Computed values

* amorphous InGaZnO4, O atom (bonded to 2 In, 1 Ga and 1 Zn; 3.19 Å from the defect) at an O vacancy holding one H (charge +1; as H on metal; the missing O was bonded to 3 In and 1 Ga; nearest metals In at 2.1 Å, In at 2.2 Å, Ga at 2.3 Å, In at 2.3 Å and Ga at 3.3 Å): LAK on r2SCAN geometries (remark: such values missed their lab check; a learned potential made the glass) ¹⁷O C_Q -1.50 MHz